crystal & system & functional & remark & reaction threshold energy from thermochemistry at 0 K [eV] \\
\hline
the gas-phase dissociative ionization e⁻ + RhCp(SMe2) → RhCp + Me2S⁺ + 2 e⁻ & - & PBE0-D3(BJ)//ωB97X-D3(BJ) & not checked against measurements; a ground state's spin is unsure & 9.81 \\
gas-phase dissociative electron attachment e⁻ + PhNO2 → Ph⁻ + NO2 & parent molecule: nitrobenzene & r2SCAN-D4//ωB97X-D3(BJ) & not checked against measurements & 2.00 \\
gas-phase negative ion formation via e⁻ + ZrHF → ZrH + F⁻ & - & CCSD(T)//ωB97X-D3(BJ) & not checked against measurements; a ground state's spin is unsure & 3.53 \\
gas-phase dissociative electron attachment e⁻ + InMe3(NMe3) → InMe3⁻ + NMe3 & - & B2GP-PLYP-D3(BJ)//ωB97X-D3(BJ) & not checked against measurements & 0.69 \\
gas-phase dissociative ionization e⁻ + Zr(MeCp)Me(OMe) → ZrMe(OMe) + MeCp⁺ + 2 e⁻ & - & PBE0-D3(BJ)//ωB97X-D3(BJ) & not checked against measurements; a ground state's spin is unsure & 12.42 \\
F atom elimination from ZrOF upon gas-phase electron capture to leave the ZrO⁻ anion & - & ωB97M-V//ωB97X-D3(BJ) & not checked against measurements & 5.16 \\
process e⁻ + GeCl(NH$_{2}$)$_{2}$ → GeCl(NH$_{2}$) + NH$_{2}$⁻ (dissociative attachment, gas phase) & - & CCSD(T)//ωB97X-D3(BJ) & not checked against measurements & 0.71 \\
the gas-phase dissociative ionization e⁻ + MoF5Cl → MoF5⁺ + Cl + 2 e⁻ & - & B2GP-PLYP-D3(BJ)//ωB97X-D3(BJ) & not checked against measurements & 12.13 \\